Simulation summary

We ran ωB97X-D3(BJ) on gaseous V(NtBu)F3⁺ (doublet, cation of: (tert-butylimido)trifluorovanadium) (remark: the ion is at best metastable) and found that its least positive Hirshfeld spin population of any fluorine atom is -0.05 and its maximum Hirshfeld atomic spin population for F is 0.04.